{"compound": "BiSbSe3", "system": "sheet", "method": "WC", "remark": "doubtful: it includes the strain energy of another functional's geometry", "formation energy [eV per atom]": -0.29}
{"compound": "VNbS4", "space_group": "Pmma", "method": "r2SCAN", "formation energy [eV per atom]": -0.81}
{"compound": "AgCu2In", "space_group": "P3m1", "method": "PBE", "formation energy [eV per atom]": 0.05}
{"compound": "Ti4Cr2CN", "space_group": "P-3m1", "method": "PBE", "remark": "doubtful: it includes the strain energy of another functional's geometry", "formation energy [eV per atom]": -0.50}
{"compound": "HfNbN2", "space_group": "P-6m2", "method": "PBE", "formation energy [eV per atom]": -1.39}
{"compound": "Cd6ZnSeTe6", "space_group": "Cm", "method": "WC", "remark": "doubtful: it includes the strain energy of another functional's geometry", "formation energy [eV per atom]": -0.40}
{"compound": "Hf4Al2CO", "space_group": "P-3m1", "method": "PBE", "remark": "doubtful: it includes the strain energy of another functional's geometry", "formation energy [eV per atom]": -1.00}
{"compound": "InBSeF4", "space_group": "F-43m", "method": "PET-MAD-S 1.6 (machine-learned potential)", "formation energy [eV per atom]": -2.12}
{"compound": "Ga4Al2PAs5", "space_group": "P3m1", "method": "PBE", "remark": "doubtful: it includes the strain energy of another functional's geometry", "formation energy [eV per atom]": -0.38}
{"compound": "Ru2Ir5Co5", "space_group": "P3m1", "method": "PET-OMat-S (machine-learned potential)", "formation energy [eV per atom]": 0.07}
{"compound": "LiAgIn2Se4", "space_group": "I-4", "method": "LDA", "formation energy [eV per atom]": -0.60}
{"compound": "Nb3Co3GeSi2", "space_group": "P-6", "method": "LDA", "formation energy [eV per atom]": -0.65}
{"compound": "WMoRuB2", "space_group": "Cmmm", "method": "SevenNet-l3i5 (machine-learned potential)", "formation energy [eV per atom]": -0.31}
{"compound": "RuNiSi4", "space_group": "C2/m", "method": "LDA", "formation energy [eV per atom]": -0.45}
{"compound": "Ge3Sn", "space_group": "P3m1", "method": "PET-OMAD-S (machine-learned potential)", "formation energy [eV per atom]": 0.05}
{"compound": "La2RuSbO6", "space_group": "Fm-3m", "method": "r2SCAN", "formation energy [eV per atom]": -2.12}
{"compound": "AlGaP2", "space_group": "P4/mmm", "method": "r2SCAN", "formation energy [eV per atom]": -0.19}
{"compound": "FeNbSe4", "system": "sheet", "method": "PBE", "remark": "doubtful: it includes the strain energy of another functional's geometry", "formation energy [eV per atom]": -0.55}
{"compound": "BiGa2AlN4", "space_group": "Pm", "method": "PET-OMAD-S+D3(BJ) (machine-learned potential)", "formation energy [eV per atom]": -0.40}
{"compound": "VPt3S8", "space_group": "P2/m", "method": "PBE", "remark": "doubtful: it includes the strain energy of another functional's geometry", "formation energy [eV per atom]": -0.39}
{"compound": "K2TaNbO6", "space_group": "P4/mmm", "method": "PBEsol", "formation energy [eV per atom]": -2.70}
{"compound": "CoGeCrO4", "space_group": "Pnma", "method": "PBE+U", "formation energy [eV per atom]": -1.83}
{"compound": "Ga4Se3S", "space_group": "P-6m2", "method": "PET-MAD-S 1.6+D3(BJ) (machine-learned potential)", "formation energy [eV per atom]": -0.72}
{"compound": "ScGaAl2O6", "space_group": "R3", "method": "PBE", "remark": "doubtful: it includes the strain energy of another functional's geometry", "formation energy [eV per atom]": -2.76}
{"compound": "BaPbF2Cl2", "space_group": "R-3m", "method": "PBE", "formation energy [eV per atom]": -2.30}
{"compound": "InS", "space_group": "Fm-3m", "measured": "InS (Pnnm): formation enthalpy -133.9 kJ/mol, or -0.6939 eV/atom (298 K)", "method": "PBE+D3(BJ)", "formation energy [eV per atom]": -0.54}
{"compound": "Ge4SSe3", "space_group": "Pm", "method": "rVV10", "formation energy [eV per atom]": -0.30}
{"compound": "Nb2WMoSe8", "space_group": "Imm2", "method": "rev-vdW-DF2", "formation energy [eV per atom]": -0.73}
{"compound": "Pb2HfNbO6", "space_group": "I4mm", "method": "SevenNet-0 (machine-learned potential)", "formation energy [eV per atom]": -2.25}
{"compound": "CSiO4", "space_group": "P21", "method": "SCAN", "remark": "doubtful: it includes the strain energy of another functional's geometry", "formation energy [eV per atom]": -1.97}
{"compound": "Ba2PbAs2", "space_group": "Cmc2_1", "method": "MACE-MPA-0 (machine-learned potential)", "formation energy [eV per atom]": -0.83}
{"compound": "Ba2BiTaO6", "space_group": "P4/mmm", "method": "SevenNet-0 (machine-learned potential)", "formation energy [eV per atom]": -2.44}